* tetragonal Ga₄PtRh (P4/mmm): r2SCAN C11 165 GPa, C12 112 GPa, C13 125 GPa, C33 155 GPa, C44 31.9 GPa, C66 17.0 GPa
* tetragonal Zn₂RuCr (P4mm): r2SCAN C11 210 GPa, C12 108 GPa, C13 129 GPa, C33 178 GPa, C44 109 GPa, C66 123 GPa
* monoclinic Al₃Pd₄Mg₂ (C2/m): r2SCAN C46 20.0 GPa
* C8H18MnN16O6 (P-1): r2SCAN+rVV10 C44 3.5 GPa, C55 27.7 GPa, C66 4.1 GPa, C14 1.4 GPa, C15 1.5 GPa, C16 1.9 GPa
* cuspidine-type Ga₂Nd₄O₉: r2SCAN C44 56.4 GPa, C55 53.2 GPa, C66 54.9 GPa, C15 3.7 GPa, C25 -3.1 GPa, C35 3.4 GPa
* monoclinic RuNi₂ (C2/m): r2SCAN C46 13.1 GPa
* orthorhombic Rh₅La₂B₄ (Fmmm): r2SCAN C11 366 GPa, C12 113 GPa, C13 104 GPa, C22 276 GPa, C23 134 GPa, C33 342 GPa
* tetragonal Ga₃CuPd₄Y₂ (P4̄m2): r2SCAN C11 134 GPa, C12 116 GPa, C13 106 GPa, C33 163 GPa, C44 31.4 GPa, C66 46.7 GPa
* orthorhombic InCuTe₂ (Pmn2₁): r2SCAN+rVV10 C11 82.0 GPa, C12 25.3 GPa, C13 41.4 GPa, C22 85.4 GPa, C23 41.3 GPa, C33 65.5 GPa
* orthorhombic Ru₃MgB₄ (Cmcm): r2SCAN C11 482 GPa, C12 154 GPa, C13 116 GPa, C22 449 GPa, C23 173 GPa, C33 479 GPa
* Y2Pt4Al3Ge (P-4m2): r2SCAN C11 198 GPa, C12 99.7 GPa, C13 127 GPa, C33 198 GPa, C44 61.6 GPa, C66 42.9 GPa
* Sr2Co2Ge2C (C2/m): r2SCAN C44 43.5 GPa, C55 35.1 GPa, C66 35.8 GPa, C15 -3.1 GPa, C25 12.1 GPa, C35 -19.3 GPa
* ZrTi2V (P4/mmm): r2SCAN C11 165 GPa, C12 82.2 GPa, C13 79.6 GPa, C33 147 GPa, C44 61.1 GPa, C66 48.0 GPa
* tetragonal FeScGe (I4/mmm): r2SCAN C11 162 GPa, C12 101 GPa, C13 59.3 GPa, C33 184 GPa, C44 65.1 GPa, C66 119 GPa
* monoclinic Pt₃PdY₄ (Pm): r2SCAN C44 43.4 GPa, C55 33.3 GPa, C66 45.4 GPa, C15 1.0 GPa, C25 0.5 GPa, C35 -0.7 GPa
* tetragonal PtZrLa (P4/nmm): r2SCAN C11 136 GPa, C12 60.8 GPa, C13 71.5 GPa, C33 144 GPa, C44 15.1 GPa, C66 37.2 GPa
* Dy3Cu4Ge4 (Immm): r2SCAN C11 212 GPa, C12 73.2 GPa, C13 54.0 GPa, C22 189 GPa, C23 55.0 GPa, C33 218 GPa
* orthorhombic Rh₂BaO₄ (Pmmn): r2SCAN C11 226 GPa, C12 75.2 GPa, C13 101 GPa, C22 213 GPa, C23 80.4 GPa, C33 234 GPa
* tetragonal Ag₂Mg₅La₃ (P4/mbm): r2SCAN C11 66.7 GPa, C12 25.4 GPa, C13 39.6 GPa, C33 61.0 GPa, C44 33.7 GPa, C66 18.0 GPa
* tetragonal Zn₂AuNi₃ (P4/mmm): r2SCAN C11 209 GPa, C12 148 GPa, C13 171 GPa, C33 187 GPa, C44 110 GPa, C66 97.3 GPa
* monoclinic GaZnBa (C2/m): r2SCAN C44 7.2 GPa, C55 21.3 GPa, C66 30.5 GPa, C15 -14.1 GPa, C25 8.6 GPa, C35 -1.0 GPa
* BiScS3 (P21/m): r2SCAN+rVV10 C44 21.8 GPa, C55 12.3 GPa, C66 28.8 GPa, C15 2.3 GPa, C25 3.2 GPa, C35 26.9 GPa
* AgCuSnTe3 (P21/m): r2SCAN+rVV10 C44 8.5 GPa, C55 4.0 GPa, C66 27.2 GPa, C15 -3.6 GPa, C25 4.4 GPa, C35 -8.3 GPa
* monoclinic WZnCa₂O₆ (C2/m): r2SCAN C11 249 GPa, C12 96.9 GPa, C13 118 GPa, C22 253 GPa, C23 107 GPa, C33 271 GPa